Calculated properties

According to r²SCAN, Y2Ir6B (Fm-3m, cubic) has a plasma frequency of 5.56 eV, a rms Fermi velocity of 6.79 ×10⁵ m/s and a resistivity times mean free path of 11.0 ×10⁻¹⁶ Ω m².
At the r2SCAN+rVV10 level, SrY4Se5 (C2/m, monoclinic) shows a plasma frequency of 3.66 eV, a rms Fermi velocity of 5.65 ×10⁵ m/s, a resistivity times mean free path of 22.1 ×10⁻¹⁶ Ω m², a lowest plasma frequency of 2.62 eV, a highest plasma frequency of 4.60 eV and a resistivity times mean free path along best axis of 15.7 ×10⁻¹⁶ Ω m².